First-principles data

PbSe (lead selenide) [Cmcm, No. 63], isolated sheet, 3 layers
functional: DFT-PBEsol
electron affinity (EA): 3.58 eV
measured: PbSe (Fm-3m): electron affinity 4.2 eV